DFT results

formula & symmetry & functional & formation energy [eV/atom] \\
\hline
LaPt2Zn4 & P42/mnm & r2SCAN & -0.7 \\
Si3Te2S & P-3m1 & r2SCAN+rVV10 & 0.2 \\